Computed values

According to vdW-DF-cx, CoPdNi2N (P4/mmm) (remark: not the ground state; doubtful: it includes the strain energy of another functional's geometry) has a formation energy of -0.12 eV per atom. According to r²SCAN+D3(BJ)-ATM, Ca3GeO5 (P-43m) has a formation energy of -2.81 eV per atom. According to r2SCAN, HfSnS4 (Pnc2) has a formation energy of -1.02 eV per atom. At the r²SCAN-L level, Ni2AuGa (P4/mmm) shows a formation energy of -0.17 eV per atom.